With r²SCAN, we obtain for the (0001) face of AmCl3 (#176) (6.2 Å slab) an EA of 6.21 eV.
Calculations on Zn4In2AsPN8 (#6) with PET-MAD-S 1.6 (machine-learned potential) yield an incompressibility of 167 GPa.
Calculations on a (0001) film of Mn3Fe (about 12 Å thick ({0001} on the underlying hexagonal axes), with Sn for the outermost Fe) with HISS yield a vacuum work function of 4.53 eV.
With HSE06, we obtain for the point defect Ge_{Al} in Co2AlSi2 (#164) (on 1 of 9 sublattice sites) a density of states within about 0.4 eV of the Fermi energy of 0.223 states/eV per atom.
With r²SCAN, we obtain for Pd2PtNi5 (#65) (remark: doubtful: it includes the strain energy of another functional's geometry) a mixing energy relative to Pt3Ni5 and Pd3Ni5 in the Cmmm structure of 4.827 meV/atom.
Calculations on Al2CS (#122) with PET-OMat-S+D3(BJ) (machine-learned potential) yield a C44 of 98.45 GPa, an isotropic Poisson ratio (VRH) of 0.256, a longitudinal sound speed in the polycrystalline material of 8.804 km/s, a vt (polycrystal) of 5.045 km/s and a ΘD (elastic) of 675.3 K.
With PET-MAD-S 1.6 (machine-learned potential), we obtain for the (110) surface of Hf5RuRh4 (P4/mmm) (4.6 Å film) a surface energy per unit area of 1.76 J m⁻².
With vdW-DF2, we obtain for the (11-20) surface of HfZr2SiC4 (P3m1) (8.6 Å film) an ionisation energy of 3.77 eV.
With r²SCAN, we obtain for the point defect In_{Cd} in BaCdOSe (#186) (on 1 of 8 sublattice sites) an energy of substitution of 0.85 eV.
Calculations on ordered Zr0.5Ti0.5SeTe (#156) with r2SCAN+D3(BJ) yield an a-axis length of 3.774 angstrom and a c-axis lattice parameter of 12.87 angstrom.
With GGA-PBEsol, we obtain for WPt2Cu (P4/mmm) a formation energy per atom of -0.28 eV atom⁻¹.
With HSE06, we obtain for K2TlBr3 (#71) a volume per atom of 37.6 Å3/atom.
With GAM, we obtain for the (11-20) surface of MgCd2ZnS4 (R3m) (4.0 Å film) an EA of 3.69 eV.
Calculations on the point defect Si_{C} (6-fold site) in Al8C3N4 (#166) (on 1 of 9 sublattice sites) with r²SCAN yield an energy of substitution of 3.39 eV.
Calculations on the point defect B_{Ge} in spinel Mg2GeO4 (on 1 of 8 sublattice sites) with HSE06 (remark: doubtful: it includes the strain energy of another functional's geometry) yield an energy of substitution of 3.03 eV.
With HSE06, we obtain for the (010) face of Ni5In3Sn2 (#63) (12.7 Å slab) (remark: doubtful) a density of states within about 0.2 eV of the Fermi energy of 0.363 states/eV per atom.